Computed values

DFT-HSE06 gives zinc aluminate spinel [Fd-3m] (biaxially strained by -2% in the (110) plane) a calculated band gap of 6.06 eV.